monoclinic ZnSiPSb [Cc], lattice parameters set to ZnSiPAs values by DSH → computed smallest valence-to-conduction band gap at the same k-point 1.022 eV
rhombohedral Zn7S2Te5 [R3m] by HSE06 → computed smallest valence-to-conduction band gap at the same k-point 1.297 eV